| Compound | Symmetry | System | Functional | Remark | Result |
|---|---|---|---|---|---|
| reaction Ru(cymene)(chd)* → Ru(cymene)* + chd* on Ru(10-15) precovered with 0.6 cymene per nm² | - | 1.69 nm² cell, chd: 1,3-cyclohexadiene, cymene: p-cymene | RPBE//rev-vdW-DF2 | an adsorbate's ring lies on the surface, and has nearly left its metal; it may split as it lands; the barrier may be far too high, as the path may not begin at the reactant's lowest pose; the layer rearranges into a higher form than its reference, and a lower one may exist; close to its periodic image, so may depend on the cell's size; the search may have missed a lower arrangement of the layer | E_a from the adsorbed reactant 1.04 eV |
| amorphous oxide of In and Zn in the atomic ratio 5:1 | - | In atom (bonded to 5 O; 3.37 Å from the defect) at an O vacancy holding one H (charge +1; as H on metal; the missing O was bonded to 2 In and 1 Zn; nearest metals Zn at 1.9 Å, In at 2.2 Å, In at 2.5 Å, Zn at 3.2 Å and In at 3.2 Å) | LAK on r2SCAN geometries | such values missed their lab check, which had only other elements; a learned potential made the glass | ¹¹⁵In quadrupole coupling C_Q (eQV_zz/h) -217 MHz |
| Aurivillius-phase SBT | Cmc2₁ | N atom occupying an O lattice site, on the 8b site with 1 Ta neighbours at a mean 1.89 Å, in the growth that favours it most, with chemical potentials relative to the elements of -1.03 eV for N and -2.25 eV for O | r2SCAN with HSE06 band edges | not checked against measurements | defect formation energy E^f for a mid-gap Fermi level 3.24 eV |
| a 4-atom In cluster on W(110), with half a layer of O in threefold hollows (2×1) | - | unreacted with the surface | r2SCAN+rVV10 | this method missed its lab check; the heaped form may be barely stable, or a saddle | flat-lying to heaped or upright conversion energy 0.62 eV |